Simulation summary

- hydroxylated (110) face of rutile SnO2 with 4.7 terminal OH and 4.7 bridging OH per nm², reaction O-H* + O-GaMe2* → (O)2GaMe* + CH4 (later ligand exchange; following O-H* + GaMe3 → O-GaMe2* + CH4; the grafted Ga is bonded to one O and one OH of the surface), surface cell area 1.29 nm²: rev-vdW-DF2//r²SCAN+rVV10 (remark: r2SCAN+rVV10 missed its lab check on barriers; other bonds change too; sensitive to the slab's thickness) activation barrier 1.22 eV, reverse barrier (from the adsorbed products) 0.62 eV
- intralayer interstitial N_i in unsupported monolayer WSi2N4: rev-vdW-DF2 most stable charge with Fermi level in mid gap -1 e
- surface-bound atomic nitrogen on ruthenium (10-10), N coverage 1.4 atoms/nm², lowest-energy site: rev-vdW-DF2 (remark: this method missed its lab check on pure metals) adsorption energy (N taken from gaseous NH3 minus 3/2 H2, negative if exothermic) 0.10 eV
- otherwise clean Si(001)-2×1, with its top layer of Ge, reaction SiCl3* → SiCl2* + Cl* (decomposition of an adsorbed fragment; the group's Cl moves to a surface Ge atom that is two bonds from its site, and its Si atom bonds to a surface Ge atom that is two bonds from its site) at the two atoms of one dimer (Ge-SiCl3 and Ge-Cl), 2.36 nm² cell: r²SCAN+rVV10 (remark: not checked against measurements) reaction energy (to the product, at the best site found) 0.01 eV